First-principles data

[LDA] TaS2, free-standing 2D crystal: electronic density of states near the Fermi level (within about 0.2 eV) = 0.549 states/eV per atom
[LDA] NbS2, free-standing 2D crystal, two stacked monolayers, same orientation, sulfur over hollow sites: electronic density of states near the Fermi level (within about 0.2 eV) = 0.845 states/eV per atom, bilayer binding energy = 0.370 J/m2